First-principles data

| compound | case | theory | remark | ΔE$_{B}$(O 1s, initial state) with respect to the pristine-film O average [eV] | initial-state chemical shift of the O 1s XPS binding energy from the same atom's defect-free value [eV] |
|---|---|---|---|---|---|
| amorphous Ga$_{2}$O$_{3}$ (a-Ga$_{2}$O$_{3}$) | O atom (bonded to 3 Ga; 2.74 Å from the defect) (the lower in shift of 2 such) at interstitial H (charge -1; as H on metal; nearest metals Ga at 1.6 Å, Ga at 1.8 Å, Ga at 2.8 Å, Ga at 2.8 Å and Ga at 3.0 Å) | r2SCAN meta-GGA | not checked against measurements; a learned potential made the glass; usually not the lowest form at this charge; includes a lasting rearrangement of the glass; without the cell's charged background, about 0.2 eV higher per unit of positive charge; with the core hole its sign may differ | -0.49 | 0.18 |
| amorphous InGaZnO_x (In/Ga/Zn molar ratio 2/1/3) | O atom (bonded to 1 In and 3 Zn; 3.58 Å from the defect) at an O vacancy with one H 3.7 Å away (charge +1; as H on metal; the missing O was bonded to 3 In and 2 Zn; the metals nearest to the vacant site are Zn at 2.2 Å, In at 2.2 Å, In at 2.3 Å, In at 2.5 Å and Zn at 2.5 Å) | r2SCAN meta-GGA | not checked against measurements; a learned potential made the glass; without the cell's charged background, about 0.2 eV higher per unit of positive charge; with the core hole its sign may differ | -0.50 | -0.21 |
| amorphous In-Ga oxide (In:Ga = 2:1) | O atom (bonded to 2 In and 1 Ga; 3.51 Å from the defect) at an O vacancy (charge +2; the missing O was bonded to 3 In; nearest metals In at 1.8 Å, In at 2.1 Å, In at 2.5 Å, In at 3.3 Å and Ga at 3.3 Å) | r2SCAN meta-GGA | not checked against measurements; a learned potential made the glass; includes a lasting rearrangement of the glass; without the cell's charged background, about 0.2 eV higher per unit of positive charge; with the core hole its sign may differ | -0.69 | -0.01 |
| amorphous ternary oxide containing indium and zinc in a mole ratio of 2 to 1 | O atom (bonded to 4 In; 3.96 Å from the defect) at interstitial H (charge -1; as H on metal; nearest metals Zn at 1.7 Å, In at 2.1 Å, In at 3.0 Å, Zn at 3.3 Å and In at 3.9 Å) | r2SCAN meta-GGA | not checked against measurements; a learned potential made the glass; usually not the lowest form at this charge; without the cell's charged background, about 0.2 eV higher per unit of positive charge; with the core hole its sign may differ | -0.09 | -0.07 |